Calculated properties

Task: estimate the vdW-DF3-opt2 result for Na incorporated on the In sublattice in In2 Pt1 (Fm3̄m) (substitution level 1/16).
Answer: density of states within about 0.4 eV of the Fermi level 0.385 states/eV per atom

Q: What does DFT (r2SCAN) give for Ca2 P1 Sb2 Sc2 (I4/mmm)?
A: The density of states within about 0.4 eV of the Fermi level is 0.635 states/eV per atom.

Task: estimate the DFT (PBEsol) result for Pd substituting for Ag (site 2 of 3) in Ag3Cu5 (P4mm) (1 in 12).
Answer: density of states within about 0.4 eV of the Fermi level 0.294 states/eV per atom

Task: estimate the BEEF-vdW result for Si incorporated on the Ge sublattice (next to 2 Co and 4 Fe) in Co1 Fe5 Ge6 (P2/m) (substitution level 1/12).
Answer: density of states within about 0.4 eV of the Fermi level 0.757 states/eV per atom, spin polarisation near the Fermi level -41.20 %, net spin moment of the cell 13.04 μB and largest spin moment on one atom 1.621 μB